First-principles data

1. monoclinic zirconia (space group P2$_{1}$/c, #14), vacancy–Ta complex ($\mathrm{V_{O}}$–$\mathrm{Ta_{Zr}}$), charge 0, spin 1/2, on the O site with 4 Zr at a mean 2.21 Å, about C1 symmetry, nucleus: Zr with 6 O at 2.08 to 2.22 Å, 3.34 Å from the atom with the most spin: PBEsol on HSE06 geometries (remark: hardly checked against measurements for such a metal; the isotropic part lacks core polarization) Zr-91 spin-dipolar hyperfine constant A$_{dip}$ (A∥ = A$_{iso}$ + 2A_dip) -3.37 MHz
2. ordered Hf$_{0.5}$Zr$_{0.5}$O$_{2}$ (space group Pc, #7), W–La complex ($\mathrm{W_{Hf}}$–$\mathrm{La_{Hf}}$), polar orthorhombic phase, Hf and Zr in alternate (001) planes, charge -1, spin 1, about C1 symmetry, nucleus: Zr with 7 O at 2.03 to 2.26 Å, 3.45 Å from the atom with the most spin: DD-PBE0 on HSE06 geometries (remark: hardly checked against measurements for such a metal; the isotropic part lacks core polarization) Zr-91 spin-dipolar hyperfine constant A$_{dip}$ (A∥ = A$_{iso}$ + 2A_dip) -0.33 MHz